Simulation summary

compound	case	theory	remark	result
amorphous In-Zn oxide (In:Zn = 1:3)	O atom (bonded to 3 In and 1 Zn at 1.98 to 2.19 Å), defect-free, quenched sample 2	HSE06 on r2SCAN geometries	such values missed their lab check; a learned potential made the glass	quadrupole coupling C_Q of ¹⁷O -1.54 MHz
amorphous InGaZnO4	O atom (bonded to 4 Zn; 3.13 Å from the defect) at an O vacancy (charge 0; the missing O was bonded to 1 In, 1 Ga and 1 Zn; nearest metals Ga at 1.7 Å, Zn at 1.8 Å, In at 2.4 Å, Zn at 3.2 Å and In at 3.4 Å)	r²SCAN	such values missed their lab check; a learned potential made the glass	quadrupole coupling C_Q of ¹⁷O -1.76 MHz; field-gradient asymmetry η 0.70